{"compound": "reaction Si2H6* → 2 SiH3* on Ni/Si-terminated NiSi(111) precovered with 2.6 Si per nm²", "system": "A = 1.16 nm²", "method": "harmonic transition-state theory on RPBE//rev-vdW-DF2", "300 °C reverse rate constant per site at unit coverages, log10(k/s⁻¹)": -7.0, "log10 of the reaction probability per gas-surface collision at 300 °C": -16.1}
{"compound": "lutetium-doped zinc blende Al0.67Sc0.33N, 8.33 at.% on the cation sublattice", "system": "stress-free, Al28Sc16Lu4N48 SQS supercell, one configuration", "method": "HSE06 on r2SCAN+rVV10 geometries", "remark": "not checked against measurements", "energy referenced to the wurtzite polymorph [meV per formula unit]": 133.4}
{"compound": "fcc Ni", "system": "boron at an interstitial site, at the energy minimum of the migration path", "method": "PBEsol", "remark": "the same calculation in RPBE missed its lab check", "Ω_rel [Å³]": 8.1}
{"compound": "hydroxylated m-HfO2(-111) with terminal and bridging OH coverages of 2.3 and 2.3 nm⁻²", "system": "surface Hf atom (bonded to 6 O, and to N of the adsorbate; 1.5 Å below the adsorbate-free surface's top heavy atom) beside intact adsorbed SiMe3(NMe2), surface concentration Γ = 0.76 nm⁻²", "method": "HSE06 ΔSCF on r2SCAN+rVV10 geometries", "remark": "its lab check passed, but had no case like this; its calibration, in a metal, may not carry over; less sure for a transition metal in a compound", "EB(Hf 4f7/2) (adsorbate-free surface E_vac = 0, calibrated to one experimental line) [eV]": 21.55}
{"compound": "(001)-oriented ferroelectric BaTiO3 film (P4mm) sandwiched between short-circuited TiC(001) electrodes", "system": "17 cation planes thick, ending in BaO, rock-salt TiC strained to fit the film, abrupt single-domain model", "method": "PBEsol on r2SCAN+rVV10 geometries", "remark": "not checked against measurements; the electrode is strained by up to 8.2%; carriers spilled into the film in r2SCAN+rVV10, so barriers and fields reflect a pinned band edge, not the interface", "out-of-plane electric field E_film (negative if opposed to the polarization P) [MV/cm]": 0.7}
{"compound": "hydrogenated a-SiCN containing 39 atom % H (Si36N22C28H54 supercell)", "system": "one N2 molecule, most stable site in a single supercell, center 2.75 Å from the nearest unperturbed host atom, shortest guest–host distance d(N–H) = 2.65 Å, static", "method": "r2SCAN+rVV10", "remark": "the glass is a bond-switching model", "atoms-in-molecules (AIM) net molecular charge [e]": -0.03, "bond length r of the molecule [Å]": 1.112, "displacement of the most displaced atom of the amorphous host [Å]": 0.13, "E_strain (glass) [eV]": 0.01}
{"compound": "Co(PF3)2* dissociation to Co(PF3)* + PF3* on CoSi2(111)-Si", "method": "rev-vdW-DF2", "remark": "this method puts whole depositions too far uphill", "ΔrE for separately adsorbed species [eV]": -0.72}
{"compound": "gaseous Mo(CO)4(PH3)⁺", "system": "doublet, cation of: tetracarbonyl(phosphine)molybdenum", "method": "ωB97X-D3(BJ)", "shortest centre–ligand Mo–C bond distance [Å]": 2.000, "largest Mo–C separation between centre and ligand [Å]": 2.103, "d(Mo–P) [Å]": 2.512, "smallest C–Mo–C bond angle [deg]": 86, "widest C–Mo–C angle [deg]": 178, "smallest C–Mo–P bond angle [deg]": 88}
{"compound": "zinc-blende AlAs", "space_group": "F-43m", "system": "O on As's site, charge +1, O relaxed off the site, no free-carrier scattering, 1e20 defects/cm³, 300 K, relaxation-time approximation", "method": "HSE06 (partly with r2SCAN force constants) + T-matrix and Boltzmann transport", "remark": "the same calculation in r2SCAN missed its lab check on dopants that give free carriers; the defect's scattering is probably a little low", "vibrational frequency below which modes carry 50% of the phonon heat flux [THz]": 1.5, "phonon mean free path (MFP) at which cumulative κ reaches 50% of the total [nm]": 370}
{"compound": "single gas-phase pair of neutral Ti and Ni atoms", "system": "CM-frame energies, classical scattering off the repulsive wall of the lowest electronic state found", "method": "scalar-relativistic r2SCAN", "remark": "not checked against measurements", "diffusion cross section at 100 eV [Å²]": 2.98, "diffusion cross section at 300 eV [Å²]": 1.85, "diffusion cross section at 1000 eV [Å²]": 1.01, "diffusion cross section at 3000 eV [Å²]": 0.520}
{"compound": "conversion of surface-bound RhF5 and AlH3F into surface-bound RhHF5 and AlH2F on Rh(111)", "method": "RPBE//rev-vdW-DF2", "remark": "a much lower path may exist; only an estimate, as no saddle converged; further bonds break past the saddle", "E_act vs. separately adsorbed reactants [eV]": 2.17}
{"compound": "a-Si2N2O with NH2, OH and NH surface densities of 1.7, 3.4 and 3.4 nm⁻²", "system": "methylsilane adsorbed, supercell area of 1.18 nm²", "method": "optB88-vdW//r2SCAN+rVV10", "remark": "not checked against measurements; one patch of a glass that a learned potential made; the slab has a lower form", "non-dissociative adsorption energy (negative if bound) [eV]": -0.48}
{"compound": "rearranged form of bare β-Si3N4(0001)", "system": "recoil ejection of N from the surface, topmost N, bonded to 2 Si atoms of the slab, initial velocity along the outward normal, 1.50 nm² supercell, T = 0 K", "method": "r2SCAN+rVV10 on r2SCAN geometries", "remark": "not checked against measurements", "E_removal (neutral N to infinite separation, unrelaxed) [eV]": 7.54}
{"compound": "F-substituted InGaZnO4 (R3m, 6.25% of the O sublattice, 3.1×10²¹ cm⁻³)", "system": "crystal with Ga and Zn in separate layers, periodic array of neutral dopants, site beside 1 Ga and 3 Zn, at the undoped r2SCAN lattice, site symmetry 3m", "method": "r2SCAN", "remark": "not checked against measurements; another form is close in energy, and other methods may prefer it", "eigenstrain along the c axis [%]": 1.164, "strain normal to the c axis if the cell were allowed to relax [%]": 0.442, "Δa/a per unit doping concentration [Å³]": 2.23, "theoretical change in Eg due only to the lattice strain from the dopants [eV]": -0.091}
{"compound": "gas-phase reaction CF3Cl → CF2Cl + F", "method": "a collision-limit estimate on r2SCAN-D4//PBE0-D3(BJ)", "remark": "not checked against measurements", "log10 of an upper bound on the high-pressure rate constant in s⁻¹ at 200 °C": -36.4, "log10 of an upper bound on the high-pressure rate constant in s⁻¹ at 300 °C": -26.8, "log10 of an upper bound on the high-pressure rate constant in s⁻¹ at 400 °C": -20.1}
{"compound": "cyclo[CCHCHCHCH]_ad → CHCHCHCHC_ad on the (110) surface of W", "method": "harmonic transition-state theory on rev-vdW-DF2", "remark": "this method missed its lab check on barriers", "log10 of the forward rate constant in s⁻¹ at 200 °C": 9.3, "log10 of the forward rate constant in s⁻¹ at 300 °C": 10.0, "log10 of the forward rate constant in s⁻¹ at 400 °C": 10.5, "lg(k_rev/s⁻¹) at 300 °C": 0.5}
{"compound": "gas-phase reaction e + ZrCl3(OSiH3) → SiH3O⁺ + ZrCl3⁻ + e (ion-pair formation, rearranged cation)", "method": "PBE0-D3(BJ)//ωB97X-D3(BJ)", "remark": "not checked against measurements; a ground state's spin is unsure", "thermochemical threshold Eth(0 K) [eV]": 10.54}
{"compound": "gaseous IrH(Me-amd)(SiH3)(CO)", "system": "Me-amd: N,N'-dimethylacetamidinate", "method": "ωB97X-D3(BJ)", "dipole moment [D]": 5.22}
{"compound": "amorphous Ga-Zn-O with Ga:Zn = 5:1", "system": "O atom (bonded to 3 Ga at 1.87 to 1.98 Å), non-defective cell, melt-quench realization 1", "method": "LAK on r2SCAN geometries", "remark": "such values missed their lab check; a learned potential made the glass", "¹⁷O QCC (C_Q) [MHz]": 3.57}
{"compound": "amorphous In-Ga-Zn oxide (In:Ga:Zn = 1:3:2)", "system": "O vacancy holding one H (charge 0; as H on metal; the missing O was bonded to 3 Ga; nearest metals Ga at 1.8 Å, Ga at 1.8 Å, Ga at 2.0 Å, Ga at 3.5 Å and Zn at 3.5 Å)", "method": "HSE06 on r2SCAN geometries", "remark": "not checked against measurements; a learned potential made the glass; it may ionize in a larger cell; this form is never the stable one in HSE06", "root-mean-square width of the entire electron spin resonance spectrum arising from indium, gallium and hydrogen hyperfine interactions [mT]": 78.1, "second-moment width √M2 of the full In, Ga and H ESR hyperfine envelope omitting the nucleus with the largest share of M2 [mT]": 48.2, "spin participation ratio (as a fraction of a cell of about 170 atoms)": 0.049}
{"compound": "reconstructed, initially clean β-Ga2O3(010) surface with 20.4 adsorbed H atoms per nm²", "system": "cell area 1.37 nm²", "method": "r2SCAN+rVV10", "remark": "a rebuilt layer, which a real surface needn't reach", "mean Bader charge before modification of surface O bonded to 1 H of the added atoms [e]": -1.30, "q_O from Bader analysis, averaged over surface O with 1 bonded added H, after modification [e]": -1.29, "pre-modification average O–Ga back-bond distance (bonds that remain unbroken) at surface O sites that bind 1 added H [Å]": 1.957, "average length of the unbroken O–Ga back bonds after surface modification, for surface O atoms with 1 added H attached [Å]": 1.961}
{"compound": "OH adsorbed on fluorinated rutile TiO2(110), with 5.2 terminal F and 5.2 bridging F per nm²", "system": "coverage 0.87 per nm², intact", "method": "r2SCAN+rVV10", "remark": "not checked against measurements; a self-trapped state could be lower; the gap nearly closes, so it's sensitive to the cell and method; depends on the slab's thickness; the surface is metastable, as it has a lower form; a bond of the surface opens", "adsorption energy E_ads (negative = exothermic) [eV]": -1.22}
{"compound": "CH3C(CH2)(CH3)NH2* on Cu(111)", "method": "rev-vdW-DF2", "adsorbate net charge from Bader charge analysis [e]": -0.17, "ΔΦ upon adsorption (1 adsorbate per 0.9 nm²) [eV]": -1.13, "highest harmonic vibrational frequency of the adsorbate [cm-1]": 3376}
{"compound": "Mo(N(CH3)2)3(NH2) adsorbed on Mo/N-terminated β-Mo2N(001)", "method": "rev-vdW-DF2", "remark": "this method missed its lab check", "energy of formation from Mo(s), CH4(g), NH3(g) and H2(g) [eV]": 2.16}
{"compound": "carbon at the coincidence-lattice interface of molybdenum (110) with the nitrogen-terminated (0001) face of WC-type TaN", "system": "area per solute 1.05 nm², supercell with 15:14 surface cells, rotation angle 0.4°, in-plane strains in TaN of 1.4% and -0.7%", "method": "r2SCAN", "remark": "not checked against measurements; an idealized interface, with no sites tried inside the TaN; the fracture surfaces are metastable", "energy to move a solute from an interstitial site in bulk Mo to the Mo fracture surface (negative if bound) [eV]": -1.99}
{"compound": "near-interfacial V_O defect containing 2 added H atoms, a-Al2O3 on a-InGa3Zn2O8", "system": "z = 5.2 Å into amorphous Al2O3, with z = 0 at interface 1", "method": "r2SCAN", "remark": "one site in one model; a metastable level in HSE06; the same calculation in HSE06 missed its lab check", "thermodynamic transition level ε(+1/0) relative to the valence band maximum of amorphous InGa3Zn2O8 [eV]": 1.22}
{"compound": "the reaction RhCp(CO)2* → Rh(cyclo[CCHCHCHCH])(CO)2* + H* on Si-terminated MnP-type RhSi(011) (axes b < a < c)", "method": "optB88-vdW//rev-vdW-DF2", "remark": "this method puts whole depositions too far uphill", "ΔrE for separately adsorbed species [eV]": -0.31}
{"compound": "amorphous SiO2 with 4.1 OH per nm²", "system": "(cyclopentadienyl)trimethoxohafnium adsorbed on a full inhibitor layer of bis(dimethylamino)dimethylsilane (bound by SiMe2(NMe2)2 + H* → SiC4H12N* + C2H7N; 2.1 per nm²), 1.45 nm² cell", "method": "r2SCAN+rVV10", "remark": "not checked against measurements; one patch of a glass that a learned potential made; the slab has a lower form", "non-dissociative adsorption energy (negative if bound) [eV]": -0.76}
{"compound": "gaseous TaEtCl3", "system": "name: trichloro(ethyl)tantalum", "method": "ωB97X-D3(BJ)", "zero-point vibrational energy [eV]": 1.844}
{"compound": "non-crystalline In–Ga–Zn oxide with [In]:[Ga]:[Zn] = 2:1:2", "system": "In atom (neighbours O at 2.04, 2.04, 2.13, 2.15 and 2.59 Å; nearest metal In at 3.12 Å; 3.61 Å from the defect) at an O vacancy holding one H (charge 0; as H on metal; the missing O was bonded to 2 In and 1 Zn; nearest metals Zn at 1.8 Å, In at 2.1 Å, In at 2.4 Å, Zn at 2.9 Å and Ga at 3.6 Å)", "method": "LAK on r2SCAN geometries", "remark": "not checked against measurements; a learned potential made the glass; the isotropic part lacks core polarization; this form is never the stable one in HSE06", "isotropic ¹¹⁵In HFCC [MHz]": -29.8, "¹¹⁵In hyperfine coupling tensor principal component (smallest in magnitude) [MHz]": -28.4, "intermediate-magnitude principal value of the ¹¹⁵In hyperfine tensor [MHz]": -30.1, "¹¹⁵In HFCC (largest-magnitude principal component) [MHz]": -30.8}
{"compound": "orthorhombic Ru2Si", "space_group": "Pnma", "system": "carbon at an interstitial site", "method": "LAK + defect scattering theory", "remark": "not checked against measurements", "Δρ0,avg/c in the dilute limit [μΩ cm per at.%]": 24.4}
{"compound": "bare Si(001)-2×1", "system": "gain peak (mostly the Ge-H stretch of GeH bonded to B, Ge and two Si) in the infrared difference spectrum (after less before, reacting groups only, field normal to the surface, 20 cm-1 line width) of the step BH3(g) → BH2* + H* (at the two atoms of one dimer (bare Ge and bare Ge)), simulation cell of 2.4 nm²", "method": "r2SCAN+rVV10", "remark": "not checked against measurements; this method's intensities are noisy on Si and Ge, and weak ones by twofold or more; the product may have lower forms", "IR intensity increase ΔI per cell, as one line of the same peak height [km/mol]": 10}